Crystal, System, Method, Transition-state interatomic distance of the Ta–Cl bond broken in the reaction [Å], Lower bound on the size of the imaginary frequency along the reaction coordinate at the TS [cm⁻¹]
clean iridium (111) surface, "reaction TaCl5 → TaCl4* + Cl* (dissociative adsorption), 1.02 nm² supercell", r2SCAN+rVV10, 3.28, 89